Simulation summary

monoclinic W₃ReS₂Se₆ (Pm) / GFN1-xTB (tight binding) (remark: doubtful: it relaxed to a cell whose proportions differ from the given one's by over 8%) / mean density of states in a window of roughly ±0.4 eV centred on EF 0.221 states/eV per atom
trigonal GaAl₃PAs₃ (P3m1), neutral As-site vacancy (VAs) (next to 3 Al and 1 Ga), 32-atom cell, chemical potentials of the pure elements / PBEsol / formation enthalpy 3.6 eV
Ta2W3S8Se2 (P1), V substituting for Ta (site 2 of 2), 1 in 4 / LDA (remark: doubtful: it includes the strain energy of another functional's geometry) / ΔE_sub 0.5 eV
cubic TaMn₂Si (Fm3̄m) / HSE06 (remark: doubtful: the cells may be in different spin or electronic states, so their differences needn't come from the stated change) / mean density of states in a window of roughly ±0.4 eV centred on EF 0.453 states/eV per atom / largest single-site spin moment (m_max) 0.771 μB
triclinic ZrSe₂Br₂ (P1̄), neutral Br self-interstitial (Brᵢ), supercell of 30 atoms / optB88-vdW / theoretical maximum gap around the Fermi energy 0.643 eV / theoretical energy gap between occupied and unoccupied states 0.064 eV
hexagonal Ti₂PdN (P6₃/mmc), (112̄0) surface, 7.4 Å thin film / HSE06 / theoretical bandgap energy 0.0 eV
monoclinic Bi₆O₃GeS₅ (Cm), two solute atoms far from each other / HSE06 (remark: doubtful: the moment doesn't fit the electron count, so bands are partly filled on this k-mesh) / theoretical energy gap between occupied and unoccupied states 0.000 eV / total magnetization of the cell 1 μB / largest single-site spin moment (m_max) 0.441 μB
LaZn2In, (001) film, about 8 Å thick (on the ordered crystal's own axes) / PBEsol / a-axis lattice constant 4.266 angstrom / unit cell dimension b 5.275 angstrom / mean distance to the closest neighbouring atom 2.796 angstrom / z_max − z_min of the atomic positions 5.252 angstrom